Calculated properties

[GGA-PBEsol] hafnium zirconium selenide (HfZr₄Se₁₀) (R3̄m), (0001) slab, 15.0-Å-thick slab: avg. NN distance r_NN = 2.667 Å, height difference between the highest and lowest nuclei in the film = 13.29 Å, minimum atomic pair distance r_min = 2.559 Å
[HSE06@PBE] lead zirconium tin oxide (Pb₂ZrSnO₆) (P4mm): calculated E_g = 3.4 eV
[r²SCAN] magnesium zinc oxide (MgZnO₂) (Cm), Y replacing Mg (site 1 of 2), 1-in-9 replacement: energy of substitution = -0.2 eV
[GGA-PBE] gallium aluminum indium oxide (Ga₆AlInO₁₂) (P1) (remark: doubtful: it includes the strain energy of another functional's geometry): Ga₃AlO₆–Ga₃InO₆ mixing energy (Cm endmembers as reference) = -19.25 meV atom⁻¹